Calculated properties

According to r2SCAN, an O atom (bonded to 2 In, 1 Ga and 1 Zn; 3.64 Å from the defect) at interstitial H (charge -1; as H on metal; nearest metals Zn at 1.7 Å, In at 2.1 Å, Zn at 2.9 Å, Ga at 3.0 Å and In at 3.2 Å) in InGaZnO4 in the amorphous phase (remark: such values missed their lab check; a learned potential made the glass; usually not the lowest form at this charge; includes a lasting rearrangement of the glass; the sign means little, as η is near 1) has a quadrupole coupling C_Q of ¹⁷O of -2.23 MHz and a field-gradient asymmetry η of 0.99.